PBE run on Ta2ZrN3 (C2/m), +0.75% uniaxial strain parallel to [001] finished: volume per atom = 11 Å3/atom
PBEsol run on CuPtZr2 (P4/mmm) finished: volume per atom = 17 Å3/atom
PET-OMat-S (machine-learned potential) run on MoCrB8 (C2/m), -1.6% uniaxial strain along [010] finished: volume per atom = 8 Å3/atom
MACE-MPA-0+D3(BJ) (machine-learned potential) run on VBrCl (Cm), +0.5% uniaxial strain parallel to [100] (remark: doubtful) finished: volume per atom = 23 Å3/atom
LDA run on TaHfPb2O6 (P4/mmm) finished: volume per atom = 13 Å3/atom
MACE-MPA-0 (machine-learned potential) run on Mo6SiAs (Pm-3) finished: volume per atom = 15 Å3/atom
PBE run on Ni7Co2Y3 (R-3m) finished: volume per atom = 14 Å3/atom
PBEsol run on NaHZnSiO4 (P212121), +1.5% biaxial strain in the (100) plane finished: volume per atom = 12 Å3/atom